trigonal In6MgBa2 (P-3m1)
functional: r2SCAN
DOS at EF: 0.44 per eV per atom